Calculated properties

compound & symmetry & system & method & remark & result \\
\hline
the reaction TiCpCl3* → Ti(cyclo[CCHCHCHCH])Cl3* + H* on Al-terminated γ-TiAl(110) precovered with 6.6 H per nm² & - & 1.37 nm² cell & RPBE//rev-vdW-DF2 & the layer has a lower arrangement that the search missed; counts from the reactant's rearranged layer; the top may be too high, as its layer is in a higher form than the reactant's & E$_{TS}$ − E(gas-phase reactant) 0.93 eV \\
layered hexagonal (held flat) GaN with Mg on 37.5% of the cation sites and W on 12.5% of the cation sites & - & stress-free, one quasi-random Ga24Mg18W6N48 cell & DFT (PBEsol) & not checked against measurements; an electronic state is unsure & unit-cell dimension a 3.450 Å; c-axis lattice parameter 4.517 Å \\
BN & F-43m & Mg on B's site next to Si on B's site, charge 0, atom: Mg with 4 N at 1.80 to 1.85 Å, part of the defect & r²SCAN ΔSCF & such values missed their lab check, which had only other elements; the frozen core may make Mg's shifts 10 to 20% too large & Mg 2p binding energy minus that of magnesium substituting for boron in charge state -1 0.83 eV; initial-state term of ΔE$_{B}$(Mg 2p) (reference: Mg on the B site, defect charge -1) 0.83 eV; final-state contribution to the Mg 2p core-level shift relative to Mg on the B site in charge state -1 0.00 eV \\
amorphous In-Zn oxide (In:Zn = 2:1) & - & Zn atom (bonded to 4 O; to 5 O without the defect; 2.96 Å from the defect) at interstitial H (charge -1; as H on metal; nearest metals In at 2.0 Å, In at 2.1 Å, In at 2.8 Å, In at 3.0 Å and Zn at 3.0 Å) & DFT (r2SCAN) & not checked against measurements; a learned potential made the glass; usually not the lowest form at this charge; includes a lasting rearrangement of the glass; without the cell's charged background, about 0.2 eV higher per unit of positive charge; with the core hole its sign may differ & Zn 1s binding energy shift in the initial-state approximation, relative to the Zn mean in the pristine film 0.17 eV; initial-state contribution to the Zn 1s binding energy shift, referenced to the same atom with no defect present 0.20 eV \\
amorphous In-Ga-O with In:Ga = 2:1 & - & O atom (bonded to 2 In and 2 Ga; 3.05 Å from the defect) at interstitial H (charge -1; as H on metal; nearest metals Ga at 1.7 Å, In at 1.9 Å, In at 2.9 Å, In at 3.2 Å and Ga at 3.6 Å) & DFT (r2SCAN) & not checked against measurements; a learned potential made the glass; usually not the lowest form at this charge; without the cell's charged background, about 0.2 eV higher per unit of positive charge; with the core hole its sign may differ & O 1s binding energy shift in the initial-state approximation, relative to the O mean in the pristine film 0.91 eV; initial-state contribution to the O 1s binding energy shift, referenced to the same atom with no defect present 0.04 eV \\
aqueous-phase scission of the tungsten–oxygen bond in WO$_{2}$(OH)-OWO$_{2}$OH (a molecular model for WO$_{3}$) by the OH⁻ ion & - & with 3 extra water molecules treated explicitly, 1 mol L⁻¹ etchant, via hydrolysis & ωB97M-V/SMD//B3LYP-D4 & this method missed its lab check; includes the metal's uptake of water; the metal may hold too few waters; forms with a further bridge, which can be much lower, were left out & ΔG of the product complex vs. separated reactants (25 °C) -95.8 kJ/mol \\
bare W(110) & - & one impact of a neutral 50 eV Ar atom, incident along the normal, on a line that passes 1.57 Å from W at the top and 1.69 Å from W at the top, slab at 0 K, depths below the host's highest atom, negative above it & r²SCAN molecular dynamics & one trajectory, not a mean & depth coordinate of the projectile at time 28.2 fs -0.11 Å; depth coordinate of the projectile at time 34.9 fs 0.51 Å; depth coordinate of the projectile at time 39.4 fs 0.79 Å; depth coordinate of the projectile at time 49.1 fs 0.44 Å; depth coordinate of the projectile at time 67.7 fs -0.82 Å; depth coordinate of the projectile at time 92.3 fs -2.76 Å \\
single Ir atom adsorbed on monolayer 1T-HfS$_{2}$ & - & - & r²SCAN+rVV10 in VASP & this method missed its lab check on barriers; a lower route may have been missed & minimum activation energy for surface diffusion by hopping 0.457 eV \\
vertically stacked bilayer of PtSSe over PtS$_{2}$ (PtSSe ordered S-Pt-Se from below) at the midway point between AbC AcB and AbC BaC stacking & - & site letters run upward, cations lowercase and anions uppercase, layers constrained to equal in-plane lattice constants & HSE06-D3(BJ) on r²SCAN+rVV10 geometries & not checked against measurements; sensitive to the layer spacing, which this method didn't relax & relative stacking energy (AbC AcB set to zero) 40.17 meV per unit cell \\
Ge,Ce:Hf$_{0.5}$Zr$_{0.5}$O$_{2}$, orthorhombic Pbcn, 3.12% Ge + 3.12% Ce on cation sites & - & zero external stress, random alloy modelled by one Hf$_{15}$Zr$_{15}$GeCeO$_{64}$ SQS & DFT (PBEsol) & not checked against measurements & calculated energy band gap (counting any defect levels) 2.34 eV \\
α-cristobalite SiO$_{2}$(101) surface with 4.9 single silanol groups/nm² & - & reaction Si-O-H* + Ti(OMe)4 → Si-O-Ti(OMe)3* + MeOH (next cycle's ligand exchange; following O-H* + SiCl4 → O-SiCl3* + HCl and then O-SiCl3* + H2O → O-SiCl2(OH)* + HCl and then O-SiCl2(OH)* + H2O → O-SiCl(OH)2* + HCl and then O-SiCl(OH)2* + H2O → O-Si(OH)3* + HCl; the grafted Si is bonded to one O of the surface), 1.63 nm² supercell & HSE06-D3(BJ)//r²SCAN+rVV10 & - & calculated thin-slab band gap including surface states before the reaction 7.65 eV; vacuum-aligned highest occupied eigenvalue of the initial slab -8.90 eV; vacuum-referenced LUMO level of the slab prior to the reaction -1.25 eV; calculated thin-slab band gap including surface states at the transition state 5.62 eV; calculated electronic gap of the thin slab model with its surface states following the reaction and release of any volatile product 5.75 eV; vacuum-referenced highest occupied level of the reacted slab once any volatile product has desorbed -7.81 eV \\
As vacancy near the interface of pseudomorphic In$_{0.5}$Al$_{0.5}$As on In$_{0.5}$Ga$_{0.5}$As(001) & - & 3.7 Å into In$_{0.5}$Ga$_{0.5}$As from interface 1, local environment 2 Ga + 2 In & TASK & one site in one model; a metastable level in HSE06; the same calculation in HSE06 missed its lab check & thermodynamic charge transition level ε(+1/0) referenced to the In$_{0.5}$Ga$_{0.5}$As valence band maximum 0.69 eV \\